HISS gives an O vacancy near the interface of amorphous Al2O3 on amorphous InGaZn4O7 (1.0 Å into the amorphous InGaZn4O7 from interface 1) (remark: one site in one model; one charge is only metastable; the glass itself may hold the carrier; a lower structure may be missing; the same calculation in HSE06 missed its lab check) a (+2/+1) charge transition level above the VBM of amorphous InGaZn4O7 of 3.76 eV.
r²SCAN predicts that interstitial-type O defect near the boundary of non-crystalline HfO2 on non-crystalline InGaZn4O7 (1.9 Å into the amorphous HfO2 from interface 1, bonded to 2 Hf + 1 O at charge +2, bonded to 4 Hf at charge -2) (remark: one site in one model; the glass itself may hold the carrier; the same calculation in HSE06 missed its lab check) has a (+1/0) charge transition level above the VBM of amorphous InGaZn4O7 of 0.27 eV and a (0/-2) charge transition level above the VBM of amorphous InGaZn4O7 of 0.85 eV.